{"formula": "c-elemental silicon", "case": "Mg_Si, charge 0, spin 1, about C3v symmetry, nucleus: Si with 4 Si at 2.34 to 2.36 Å, 3.69 Å from the atom with the most spin, mean of 3 alike", "xc": "HSE06", "remark": "the isotropic part lacks core polarization", "isotropic ²⁹Si hyperfine coupling a [MHz]": -6.00, "axial ²⁹Si hyperfine coupling b (A∥ = a + 2b) [MHz]": -1.92}
{"formula": "alpha-quartz silicon(IV) oxide", "sg": "P3₂21, trigonal", "case": "C_O–Ga_Si, charge -1, spin 1, about C1 symmetry, nucleus: Si with 3 O at 1.62 to 1.63 Å and 1 C at 1.77 Å, 1.77 Å from the atom with the most spin", "xc": "PBEsol on HSE06 geometries", "remark": "the isotropic part lacks core polarization", "isotropic ²⁹Si hyperfine coupling a [MHz]": 16.6, "axial ²⁹Si hyperfine coupling b (A∥ = a + 2b) [MHz]": 1.92}
{"formula": "3C-carborundum", "sg": "F4̄3m, cubic", "case": "B_Si, 3C polytype, charge 0, spin 1/2, about C3v symmetry, nucleus: Si with 4 C at 1.89 Å, 3.47 Å from the atom with the most spin, mean of 3 alike", "xc": "DD-PBE0 on HSE06 geometries", "remark": "the isotropic part lacks core polarization", "isotropic ²⁹Si hyperfine coupling a [MHz]": 2.93, "axial ²⁹Si hyperfine coupling b (A∥ = a + 2b) [MHz]": -0.30}